Simulation summary

Compound, Space group, Case, Theory, Total magnetic moment change ΔM upon vacancy formation [μB]
RbCdAs, P4/nmm, neutral Cd vacancy, r2SCAN meta-GGA, 0.00
Bi2O5Ti, Cmc2_1, V_O[0], r2SCAN meta-GGA, 0.00
BaCH4, Pnma, V_Ba[0], r2SCAN meta-GGA, 0.00
BiHfTaO6, Pna21, neutral O vacancy, r2SCAN meta-GGA, 0.00
AlNbPt, F-43m, V_Al[0], r2SCAN meta-GGA, 1.69
Be3S24Zn22, P1, V_Zn[0], r2SCAN meta-GGA, 0.00
As3Hf4O18Sb, Cm, V_O[0], r2SCAN meta-GGA, 0.00
Hg4O25Ta4Ti6, P-1, V_O[0], r2SCAN+U, 0.00
MgN2Zr, R3m, V_N[0], r2SCAN meta-GGA, 0.00
Bi2MnSe4, C2/m, neutral Bi vacancy, r2SCAN+rVV10, 0.59
Ir6SiY2, Fm-3m, V_Y[0], r2SCAN meta-GGA, 0.00
C2TiV2, Immm, v_C[0], r2SCAN meta-GGA, 0.00
Al2LaZn3, Cmmm, V_Zn[0], r2SCAN meta-GGA, 0.00
BeAl2O4, Fd-3m, neutral O vacancy, DFT (PBEsol), 0.00
Ba2BiMgO6, Fm-3m, V_O[0], r2SCAN+rVV10, -2.1
Al6Cu7Rh, R-3m, V_Cu[0], r2SCAN meta-GGA, 0.00
MnN3Ti2, P-3m1, V_N[0], r2SCAN meta-GGA, 0.37
Sb2Sr10Te7, I-4m2, V_Te[0], r2SCAN+rVV10, 0.00
AgBa2P, R-3m, V_Ag[0], r2SCAN meta-GGA, 1
K2NiS2, Immm, V_S[0], r2SCAN meta-GGA, 0.00
CsCuTe4W, I-4, V_Cu[0], r2SCAN meta-GGA, 0.00
CsNbO6Te, P4_122, V_O[0], r2SCAN meta-GGA, 0.00
Ca2O6RhSc, P2_1/c, V_O[0], r2SCAN meta-GGA, -2
2H-S2W, -, V_S[0], r2SCAN meta-GGA, 0.00